Crystal, System, Method, Remark, Result
gas-phase reaction SiCl(CH3)3 + Si(OH)2(OSiH3)2 → Si(CH3)3(OSi(OH)(OSiH3)2) + HCl, second reactant: a molecular model of a geminal silanol; surface modeled: silica, ωB97X-D3(BJ), -, distance between the newly bonded Si and O atoms in the first product 1.67 Å; Mayer's bond order for the new silicon-oxygen bond in the first-listed product 1.02; partial charge on the reaction-site silicon of the first product (Hirshfeld) 0.46 e; d(H–Cl) of the new bond in the second product 1.28 Å; MBO of the newly formed H–Cl bond in product 2 0.99
amorphous indium gallium zinc oxide with an atomic ratio of In:Ga:Zn = 2:1:1, "O atom (bonded to 2 In, 1 Ga and 1 Zn; 3.95 Å from the defect) at an O vacancy holding two H (charge 0; as two H on metals; the missing O was bonded to 4 In; nearest metals In at 1.9 Å, In at 2.4 Å, In at 2.6 Å, In at 3.5 Å and In at 3.6 Å)", DFT-r2SCAN, such values missed their lab check; a learned potential made the glass; includes a lasting rearrangement of the glass, ¹⁷O quadrupolar coupling constant C_Q 1.15 MHz; electric field gradient asymmetry parameter 0.49